DFT results

PBE0-D3(BJ) on r2SCAN+rVV10 geometries predicts that the reaction Si-H + H2O → Si-OH + H2 of one molecule with one Si-H bond in Si36N22C28H54 model of a-SiCN:H at 39 at% H (avg. over 3 typical bond sites) (remark: barely checked against measurements; the glass is a bond-switching model; probably about 0.2 eV too low, to judge by coupled cluster on molecules) has a transition-state energy (relative to the free gas and the empty glass) of 1.55 eV and an activation barrier (from the molecule's lowest state beside the bond) of 2.01 eV. r2SCAN+rVV10 gives the reaction O-H* + HfCl4 → O-HfCl3* + HCl at a full inhibitor layer of tris(dimethylamino)(methyl)silane (bound by SiMe(NMe2)3 + H* → SiC5H15N2* + C2H7N; 1.4 per nm²) on amorphous SiO2 surface with an OH density of 4.1 nm⁻² (1.45 nm² surface unit cell) (remark: not checked against measurements; one patch of a glass that a learned potential made; the slab has a lower form) a transition-state energy (relative to the separated reactants) of -0.10 eV, an activation barrier (from the adsorbed state) of 0.75 eV, a shift of the transition-state energy by the inhibitor (inhibited less uninhibited surface, each at its best site) of 0.63 eV, a reaction energy (from the separated reactants to the adsorbed products) of -0.12 eV and a reaction energy (from the separated reactants to the separated products) of 0.20 eV. r2SCAN+rVV10 gives the reaction [C5H4N]* + Hf(MeCp)2Me(OMe) → Me* + [C5H4N]Hf(MeCp)2(OMe)* (Hf(MeCp)2Me(OMe) = methoxo(methyl)bis(methylcyclopentadienyl)hafnium) at a full inhibitor layer of pyridine (bound by pyridine → C5H4N* + ½ H2; 4.7 per nm²) on bare Cu(111) (1.48 nm² cell) (remark: not checked against measurements; from a constrained structure, not a true saddle) a transition-state energy (relative to the separated reactants) of 5.23 eV and an activation barrier (from the adsorbed state) of 5.95 eV. ωB97M-V//r2SCAN+rVV10 predicts that the reaction N-H* + Hf(NMe2)4 → N-Hf(NMe2)3* + HNMe2 (Hf(NMe2)4 = tetrakis(dimethylamido)hafnium) at a full inhibitor layer of dichlorodimethylsilane (bound by SiMe2Cl2 + H* → SiC2H6Cl* + HCl; 2.6 per nm²) on a-Si3N4 with 4.3 NH2/nm² and 4.3 NH/nm² (1.16 nm² surface unit cell) (remark: not checked against measurements; its edge-sharing tetrahedra may be unusually reactive; one patch of a glass that a learned potential made; the slab has a lower form) has a transition-state energy (relative to the separated reactants) of 0.79 eV, an activation barrier (from the adsorbed state) of 1.67 eV, a shift of the transition-state energy by the inhibitor (inhibited less uninhibited surface, each at its best site) of 1.78 eV, a reaction energy (from the separated reactants to the adsorbed products) of 0.59 eV and a reaction energy (from the separated reactants to the separated products) of 0.13 eV. rev-vdW-DF2//r2SCAN+rVV10 predicts that the reaction HfCp(NMe2)3 → C11H22HfN3* + H* (by C-H scission; HfCp(NMe2)3 = (cyclopentadienyl)tris(dimethylamido)hafnium) at a full inhibitor layer of benzotriazole (bound by benzotriazole → C6H5N3*; 1.9 per nm²), less one molecule per cell, on clean ruthenium (0001) surface (1.57 nm² surface unit cell) (remark: not checked against measurements; a spectator ligand has slipped on or left its metal) has a transition-state energy (relative to the separated reactants) of -0.74 eV, an activation barrier (from the adsorbed state) of 0.43 eV and a shift of the transition-state energy by the inhibitor (inhibited less uninhibited surface, each at its best site) of 1.59 eV. r2SCAN+rVV10 gives the reaction SiH3(NiPr2) → SiH3* + NiPr2* (SiH3(NiPr2) = (diisopropylamino)silane) at a full inhibitor layer of aniline (bound by aniline → C6H6N* + ½ H2; 2.6 per nm²) on clean molybdenum (110) surface (1.54 nm² surface unit cell) (remark: not checked against measurements; from a constrained structure, not a true saddle; the inhibitors move aside, over an unknown barrier) a transition-state energy (relative to the separated reactants) of 4.09 eV, an activation barrier (from the adsorbed state) of 4.68 eV and a shift of the transition-state energy by the inhibitor (inhibited less uninhibited surface, each at its best site) of 6.82 eV. optB88-vdW//r2SCAN+rVV10 predicts that the reaction Mo(cht)(CO)3 → C10H7MoO3* + H* (by C-H scission, on the surface's metal atoms; Mo(cht)(CO)3 = tricarbonyl(cycloheptatriene)molybdenum) at a full inhibitor layer of acetic acid (bound by AcOH → C2H3O2* + ½ H2; 5.6 per nm²), less one molecule per cell, on clean TiN(100) (1.78 nm² surface unit cell) (remark: not checked against measurements) has a transition-state energy (relative to the separated reactants) of 1.19 eV, an activation barrier (from the adsorbed state) of 2.44 eV, a shift of the transition-state energy by the inhibitor (inhibited less uninhibited surface, each at its best site) of 1.64 eV and a reaction energy (from the separated reactants to the adsorbed products) of 1.14 eV. optB88-vdW//r2SCAN+rVV10 predicts that the reaction Hf(NMe2)4 → C8H23HfN4* + H* (by C-H scission; Hf(NMe2)4 = tetrakis(dimethylamido)hafnium) at a full inhibitor layer of 3-hexyne (bound by hexyne → C6H9* + H*; 2.6 per nm²) on bare C54-phase TiSi2(001) (1.57 nm² surface unit cell) (remark: not checked against measurements; the slab has a lower form) has a transition-state energy (relative to the separated reactants) of 0.79 eV, an activation barrier (from the adsorbed state) of 1.63 eV and a shift of the transition-state energy by the inhibitor (inhibited less uninhibited surface, each at its best site) of 3.10 eV. rev-vdW-DF2//r2SCAN+rVV10 gives the reaction [C2H5S]* + Mo(CO)6 → [C2H5S]Mo(CO)5* + CO at a full inhibitor layer of ethanethiol (bound by EtSH → C2H5S* + ½ H2; 6.1 per nm²), less one molecule per cell, on bare W(110) (1.48 nm² cell) (remark: not checked against measurements; an unconfirmed saddle; other bonds change too) a transition-state energy (relative to the separated reactants) of 0.50 eV and an activation barrier (from the adsorbed state) of 0.72 eV. r2SCAN+rVV10 gives the reaction [C5H7O2]* + Mo(cht)(CO)3 → [C5H7O2]Mo(cht)(CO)2* + CO (Mo(cht)(CO)3 = tricarbonyl(cycloheptatriene)molybdenum) at a full inhibitor layer of acetylacetone (enol) (bound by Hacac + OH* → C5H7O2* + H2O; 3.6 per nm²), less one molecule per cell, on amorphous Al2O3 surface with an OH density of 7.2 nm⁻² (1.11 nm² surface unit cell) (remark: not checked against measurements; a lower path may exist; one patch of a glass that a learned potential made; the slab has a lower form; the top may be a constrained point on the way into the layer) a transition-state energy (relative to the separated reactants) of 2.03 eV. r2SCAN+rVV10 predicts that the reaction [C2H5O]* + Ru(EtCp)2 → EtCp* + [C2H5O]Ru(EtCp) (Ru(EtCp)2 = bis(ethylcyclopentadienyl)ruthenium) at a full inhibitor layer of ethanol (bound by EtOH + OH* → C2H5O* + H2O; 5.6 per nm²) on Cu2O(100) slab with 5.6 bridge-bonded OH per nm² (native Cu oxide model) (1.43 nm² surface unit cell) (remark: not checked against measurements; from a constrained structure, not a true saddle) has a transition-state energy (relative to the separated reactants) of 5.05 eV and an activation barrier (from the adsorbed state) of 5.61 eV. HSE06-D3(BJ)//r2SCAN+rVV10 gives the reaction O-H* + MoO2Cl2 → O-MoO2Cl* + HCl at a full inhibitor layer of trimethoxy(propyl)silane (bound by Si(nPr)(OMe)3 + H* → SiC5H13O2* + CH4O; 2.5 per nm²), less one molecule per cell, on amorphous HfO2 surface with an OH density of 6.7 nm⁻² (1.19 nm² surface unit cell) (remark: not checked against measurements; an unconfirmed saddle; one patch of a glass that a learned potential made) a transition-state energy (relative to the separated reactants) of -0.83 eV, an activation barrier (from the adsorbed state) of 0.82 eV and a shift of the transition-state energy by the inhibitor (inhibited less uninhibited surface, each at its best site) of 0.33 eV.